{"formula": "zero-bias MIM junction of FE Hf0.5Zr0.5O2(111) (Pca2_1) with Ru(0001) on both sides", "case": "6 cation planes thick, ordered alloy, hcp Ru strained to fit the film, abrupt single-domain model, polarization counted from cubic fluorite, with 1 O added for each outermost cation at its top interface, polarized away from the top interface", "xc": "PBEsol on r2SCAN+rVV10 geometries", "remark": "not checked against measurements", "internal electric field along the film normal (positive along the polarization) [MV/cm]": -3.2}